Calculated properties

Task: estimate the r²SCAN+rVV10 result for substitutional La on the Al site in zinc-blende aluminum antimonide.
Answer: shortest La–Sb bond length, q = +1 3.05 Å, off-center distance of the La dopant, charge state +1 1.15 Å, shortest La–Sb bond length, q = 0 2.99 Å and off-center distance of the La dopant, charge state 0 1.54 Å